Computed values

With PBEsol + Landauer transport, we obtain for Σ3 (111)[1-10] symmetric tilt grain boundary of CsCl-structured NiAl with substitutional W on Al sites (areal solute density 3.52 atoms/nm²) (remark: the same calculation in r2SCAN missed its lab check on pure metals' clean boundaries; may not be converged) an increase in resistance-area product over the clean boundary of 0.536 fΩ m², an areal resistance of 1.22 fΩ m², a ⟨R⟩, average electron reflection probability of 56.8 % and a ballistic Landauer conductance per unit area of 0.4678 ×10¹⁵ S/m².
Calculations on Co at the Σ17 symmetric tilt GB in fcc Cu with boundary plane (410) and tilt axis [001] (substituted for Cu, areal solute concentration 3.79 atoms/nm²) with r2SCAN + Landauer transport (remark: this method missed its lab check on pure metals' clean boundaries; the functionals differ widely on the added resistance; what a magnetic solute adds depends strongly on the functional; may not be converged) yield an increase in resistance-area product over the clean boundary of 0.031 fΩ m², an areal resistance of 0.160 fΩ m², a ⟨R⟩, average electron reflection probability of 15.4 % and a ballistic Landauer conductance per unit area of 0.9606 ×10¹⁵ S/m².
With LAK + Landauer transport, we obtain for Mg substituting for Si at the (113) twin boundary in C54 TiSi2 (2.79 solute atoms per nm², with a the shortest axis and c the longest) (remark: the same calculation in r2SCAN missed its lab check on pure metals' clean boundaries; may not be converged) an increase in resistance-area product over the clean boundary of 0.23 fΩ m², an areal resistance of 1.89 fΩ m², a ⟨R⟩, average electron reflection probability of 53.3 % and a ballistic Landauer conductance per unit area of 0.2820 ×10¹⁵ S/m².
Calculations on Mg at the Σ3(111)[1-10] coherent twin boundary in fcc Ir (substituted for Ir, areal solute concentration 5.21 atoms/nm²) with r2SCAN + Landauer transport (remark: this method missed its lab check on pure metals' clean boundaries; may not be converged) yield an increase in resistance-area product over the clean boundary of 0.593 fΩ m², an areal resistance of 0.691 fΩ m², a ⟨R⟩, average electron reflection probability of 56.7 % and a ballistic Landauer conductance per unit area of 0.8210 ×10¹⁵ S/m².
With LAK + Landauer transport, we obtain for the Al_Si substitutional defect at the (111) twin boundary of MnP-type NiSi (areal solute density 2.63 atoms/nm²) (remark: the same calculation in r2SCAN missed its lab check on pure metals' clean boundaries; the solute hardly binds there; the solute's site lies off the boundary plane; may not be converged) an increase in resistance-area product over the clean boundary of 0 fΩ m², an areal resistance of 1.63 fΩ m², a ⟨R⟩, average electron reflection probability of 49.7 % and a ballistic Landauer conductance per unit area of 0.3055 ×10¹⁵ S/m².
With PBEsol + Landauer transport, we obtain for Ru substituting for Al at the Σ5 (310)[001] symmetric tilt grain boundary in θ-CuAl2 (1.1 solute atoms per nm²) (remark: the same calculation in r2SCAN missed its lab check on pure metals' clean boundaries; may include another fault beside the boundary; may not be converged) an increase in resistance-area product over the clean boundary of 0.224 fΩ m², an areal resistance of 0.671 fΩ m², a ⟨R⟩, average electron reflection probability of 39.1 % and a ballistic Landauer conductance per unit area of 0.5826 ×10¹⁵ S/m².
Calculations on titanium substituting for Si at the Σ9 (221)[1-10] symmetric tilt grain boundary in fluorite CoSi2 (areal solute density 0.79 atoms/nm²) with PBEsol + Landauer transport (remark: the same calculation in r2SCAN missed its lab check on pure metals' clean boundaries; may not be converged) yield an increase in resistance-area product over the clean boundary of 0.57 fΩ m², an areal resistance of 2.46 fΩ m², a ⟨R⟩, average electron reflection probability of 66.9 % and a ballistic Landauer conductance per unit area of 0.2716 ×10¹⁵ S/m².
Calculations on H at the Σ3(111)[1-10] coherent twin boundary in fcc Al (interstitial impurity, 1.21 impurity atoms per nm²) with LAK + Landauer transport (remark: the same calculation in r2SCAN missed its lab check on pure metals' clean boundaries; the solute hardly binds there; the solute's site lies off the boundary plane; may not be converged; the boundary changed form in its last relaxation) yield an increase in resistance-area product over the clean boundary of 0.039 fΩ m², an areal resistance of 0.174 fΩ m², a ⟨R⟩, average electron reflection probability of 19.2 % and a ballistic Landauer conductance per unit area of 1.108 ×10¹⁵ S/m².
Calculations on the Σ7 (321) symmetric tilt boundary about [-111] in CsCl-type RuAl with cobalt in place of ruthenium (areal solute density 1.0 atoms/nm²) with LDA + Landauer transport (remark: the same calculation in r2SCAN missed its lab check on pure metals' clean boundaries; what a magnetic solute adds depends strongly on the functional; the functionals differ on the solute's moment; may not be converged; its magnetic state is unsure) yield an increase in resistance-area product over the clean boundary of -0.11 fΩ m², an areal resistance of 0.957 fΩ m², a ⟨R⟩, average electron reflection probability of 56.7 % and a ballistic Landauer conductance per unit area of 0.5924 ×10¹⁵ S/m².
Calculations on Co substituting for Sc at the Σ5 (310)[001] symmetric tilt grain boundary in L12 Al3Sc (1.89 solute atoms per nm²) with LAK + Landauer transport (remark: the same calculation in r2SCAN missed its lab check on pure metals' clean boundaries; may not be converged) yield an increase in resistance-area product over the clean boundary of 0.34 fΩ m², an areal resistance of 2.15 fΩ m², a ⟨R⟩, average electron reflection probability of 55.4 % and a ballistic Landauer conductance per unit area of 0.2572 ×10¹⁵ S/m².
Calculations on Si at the Σ7(321)[-111] symmetric tilt GB in bcc W (substituted for W, areal solute concentration 1.06 atoms/nm²) with r2SCAN + Landauer transport (remark: this method missed its lab check on pure metals' clean boundaries; may not be converged) yield an increase in resistance-area product over the clean boundary of 0.19 fΩ m², an areal resistance of 1.37 fΩ m², a ⟨R⟩, average electron reflection probability of 53.2 % and a ballistic Landauer conductance per unit area of 0.3894 ×10¹⁵ S/m².